{"compound": "cesium magnesium bromide (Cs2MgBr4)", "space_group": "No. 139", "system": "V_{Br}^{0} center", "method": "r2SCAN+rVV10", "E_f(V_X) for the most electronegative element X [eV]": 4.12, "total magnetic moment change ΔM upon vacancy formation [Bohr magnetons]": 1}